Compound & Case & Theory & Remark & Net s spin on the atom (in its PAW sphere) [electrons] & Net p spin on the atom (in its PAW sphere) [electrons] & Net d spin on the atom (in its PAW sphere) [electrons] \\
\hline
underdense amorphous InGaZnO4 of density 5.24 g/cm³ & In atom (neighbours O at 2.05, 2.17, 2.18, 2.19, 2.29 and 2.60 Å; nearest metal Zn at 3.14 Å; 4.47 Å from the defect) at an O vacancy (charge +1; the missing O was bonded to 2 Ga and 1 Zn; nearest metals Ga at 1.8 Å, Ga at 1.8 Å, Zn at 2.2 Å, Ga at 3.2 Å and In at 3.4 Å) & r2SCAN & a learned potential made the glass; this form is never the stable one in HSE06 & 0.003 & 0.002 & 0.001 \\